DFT results

At the HSE06 on r²SCAN geometries level, a Zn atom (neighbours O at 1.89, 2.06, 2.17 and 2.19 Å; nearest metal Zn at 2.96 Å; 4.45 Å from the defect) at an O vacancy (charge +1; the missing O was bonded to 3 In and 1 Ga; nearest metals In at 1.5 Å, In at 2.1 Å, In at 2.4 Å, Ga at 2.8 Å and In at 3.6 Å) in a-InGaZnO₄ (cooling rate 270 K/ps) (remark: not checked against measurements; a learned potential made the glass; the isotropic part lacks core polarization; this form is never the stable one in HSE06) shows an isotropic ⁶⁷Zn hyperfine coupling constant of 16.7 MHz, a ⁶⁷Zn hyperfine principal value (smallest in magnitude) of 16.1 MHz, a ⁶⁷Zn hyperfine coupling Ayy (intermediate-magnitude principal value) of 16.4 MHz and a principal value of A(⁶⁷Zn) with the largest magnitude of 17.7 MHz.